Simulation summary

DFT (r2SCAN) predicts that monoclinic LaAu3Ge (010) (Cm) (6.5 Å thick film) has a N(E) within ~0.2 eV of E_F of 0.481 states/eV per atom.

r²SCAN+rVV10 gives orthorhombic CrMoAs2 (010) (Pmc21) (6.2 Å thick film) a N(E) within ~0.2 eV of E_F of 0.637 states/eV per atom.